We ran HISS on the (110) surface of HfRuCoAl (F-43m) (8.6 Å film) (remark: doubtful: it includes the strain energy of another functional's geometry) and found that its surface energy is 2.90 J/m². When a neutral native Tl interstitial in trigonal TlMnAlF₆ (P312, no. 149) (27-atom supercell, elemental reference states) is calculated with r2SCAN+rVV10, the formation energy is 2.05 eV. When trigonal Ga₂PSb (P3m1, no. 156) is calculated with PET-OMat-S (machine-learned potential), the volume is 25.3 Å³ per atom. We ran r2SCAN+D3(BJ)-ATM on the (010) surface of Cu2SiSe3 (Imm2) (11.5 Å film) (remark: doubtful: the gap is so narrow that the bands may be crossed or inverted) and found that its calculated smallest direct gap is 0.152 eV. We ran r2SCAN+rVV10 on Ti substituting for Hf in monoclinic HfPt₃Pd₄ (C2/m, no. 12) (sublattice concentration 1/4) and found that its density of states within about 0.4 eV of the Fermi level is 0.790 states/eV per atom. When cubic Ga₈AsN₇ (Fm3̄m, no. 225) is calculated with PET-OMat-S (machine-learned potential), the formation energy is 0.22 eV per atom. We ran HSE06 hybrid DFT on hexagonal CaMgCu (P6̄2m, no. 189) and found that its density of states within about 0.2 eV of the Fermi level is 0.490 states/eV per atom. We ran r2SCAN meta-GGA on a (110) slab of tetragonal Ti₃TaIn₂ (P4/mmm, no. 123) (film thickness 4.6 Å) and found that its mean distance to the nearest neighbour is 2.757 Å, its distance between the film's outermost nuclei is 2.548 Å and its shortest distance between two atoms is 2.701 Å. We ran PET-MAD-S 1.6 (machine-learned potential) on triclinic RbKCl₄ (P1̄, no. 2) and found that its transverse speed of sound in a polycrystal is 1.538 km/s and its elastic Debye temperature is 158.2 K. When the (110) surface of WPd5Cu4 (P4/mmm) (7.9 Å film) is calculated with r2SCAN+SOC, the work function is 4.84 eV. When the (110) surface of Fe2GeSi (P4/mmm) (7.9 Å film) is calculated with DFT-LDA (remark: doubtful: it includes the strain energy of another functional's geometry), the surface energy is 1.78 J/m². When Sb substituting for Si in HfWSi (Pnma) (1 in 8) is calculated with DFT (PBEsol), the substitution energy is 2.21 eV. When a (010) slab of monoclinic Pb₅SnTe₆ (C2/m, no. 12) (film thickness 13.6 Å) is calculated with WC (remark: doubtful: it includes the strain energy of another functional's geometry), the surface energy is 0.41 J/m². When a two-dimensional structure of monoclinic NbW₂S₄Te₂ (Cm, no. 8) (1 ML) is calculated with r2SCAN+rVV10, the formation energy is -0.70 eV per atom. We ran DFT-LDA on a (112̄0) slab of rhombohedral Ag₃Al (R3̄m, no. 166) (film thickness 5.8 Å) (remark: doubtful) and found that its density of states within about 0.2 eV of the Fermi level is 0.392 states/eV per atom. We ran HSE06 hybrid DFT on the (11-20) surface of Ta2MoN3 (P-6m2) (4.4 Å film) and found that its calculated band gap is 0.00 eV. When a (112̄0) slab of trigonal CaSn₂Te₃ (P3̄m1, no. 164) (film thickness 11.1 Å) is calculated with HSE06 hybrid DFT, the electron affinity is 3.65 eV. When monoclinic Sn₇Si₅ (Cm, no. 8) is calculated with HSE06 hybrid DFT, the energy of mixing from Si and Sn in the Cmcm structure is 127.5 meV/atom. When the (10-10) surface of AuCuSn2 (P-3m1) (7.3 Å film) is calculated with DFT-LDA, the density of states within about 0.2 eV of the Fermi level is 0.538 states/eV per atom. We ran HSE06 hybrid DFT on Al substituting for In in tetragonal Ba₂AuInO₄ (P4/mmm, no. 123) (sublattice concentration 1/4) and found that its calculated widest gap near the Fermi level is 3.080 eV and its calculated gap between filled and empty levels is 3.080 eV. When neutral interstitial O in tetragonal NbPt (P4/mmm, no. 123) (32-atom simulation cell) is calculated with HSE06 hybrid DFT, the density of states within about 0.4 eV of the Fermi level is 0.456 states/eV per atom. We ran r2SCAN meta-GGA on rhombohedral Ge₂MnTe₄ (R3̄m, no. 166) and found that its density of states within about 0.4 eV of the Fermi level is 0.365 states/eV per atom, its spin polarisation near the Fermi level is 52.29 % and its largest spin moment on one atom is 4.003 μB. We ran r2SCAN meta-GGA on a (110) slab of orthorhombic Ir₅Rh (Amm2, no. 38) (film thickness 4.6 Å) (remark: doubtful) and found that its density of states within about 0.2 eV of the Fermi level is 1.473 states/eV per atom. When a (100) slab of tetragonal TaNb₅W₂ (I4/mmm, no. 139) (film thickness 9.1 Å) is calculated with PET-MAD-S 1.6 (machine-learned potential), the surface energy is 2.53 J/m². When a (101) slab of tetragonal La₂Sb (P4/nmm, no. 129) (film thickness 16.4 Å) is calculated with r2SCAN meta-GGA, the density of states within about 0.2 eV of the Fermi level is 1.185 states/eV per atom. We ran r2SCAN+rVV10 on Fe substituting for Ge in rhombohedral GeAs₂Te₄ (R3̄m, no. 166) (sublattice concentration 1/4) and found that its net spin moment of the cell is 4 μB and its largest spin moment on one atom is 3.307 μB. When the (11-20) surface of NiCu3Al (R3m) (9.1 Å film) is calculated with r2SCAN meta-GGA (remark: doubtful: it includes the strain energy of another functional's geometry), the surface energy is 1.54 J/m². When monoclinic Mo₂VSe₅Te (Cm, no. 8) is calculated with r2SCAN+D3(BJ), the formation energy is -0.68 eV per atom. When rhombohedral ZrNb₂N₃ (R32, no. 155) is calculated with r2SCAN+D3(BJ)-ATM+SOC, the density of states within about 0.4 eV of the Fermi level is 0.331 states/eV per atom. We ran r2SCAN+rVV10 on a neutral Co-site vacancy in rhombohedral Co₂PtNiAl₄ (R3̄m, no. 166) (32-atom supercell, elemental reference states) (remark: doubtful: it includes the strain energy of another functional's geometry) and found that its formation energy is 0.56 eV. When a (112̄0) slab of hexagonal PtPd₅ (P6̄m2, no. 187) (film thickness 4.1 Å) is calculated with HSE06 hybrid DFT, the work function is 4.72 eV. We ran HSE06 hybrid DFT on monoclinic Sn₄S₃SeTe₄ (Cm, no. 8) and found that its density of states within about 0.4 eV of the Fermi level is 0.222 states/eV per atom.